Computed values

| Formula | Case | Functional | Remark | Distance from the attacked Sr to the leaving O [Å] | Distance from the attacked Sr to the molecule's F [Å] | Distance from the molecule's F to the transferred H [Å] | Distance from the leaving O to the transferred H [Å] |
|---|---|---|---|---|---|---|---|
| SrTiO3 in non-crystalline form | reaction Sr-O + HF → Sr-F + H-O of one molecule with one Sr-O bond, at one 2.55 Å bond picked for a low transition state, with the attacked Sr bonded to 6 O, and the leaving O to 1 Ti and 3 Sr at angles of 93°, 100° and 143° to the bond, in the product | r2SCAN+rVV10 | a learned potential made the glass; other bonds change too; the molecule falls apart with no barrier; the attacked bond doesn't fully break | 2.64 | 2.68 | 1.61 | 1.00 |